Crystal, Method, Perpendicular height of niobium measured from the outermost atoms of the clean surface [Å], Distance of Nb from the ideal lattice position [Å], Nearest Nb–Cu separation [Å], net Bader charge of Nb [e], Maximum displacement of the host atoms [Å]
Cu(100) with one Cu atom 5.4 Å below the surface replaced by Nb, rev-vdW-DF2, -5.29, 0.06, 2.59, 0.95, 0.16